DFT results

K4CuNp3O12 (I4/mmm, no. 139) by r²SCAN+U -> nearest neighbours (Np–O) 1.87 Å, nearest neighbours (Cu–O) 2.14 Å, nearest neighbours (K–O) 2.94 Å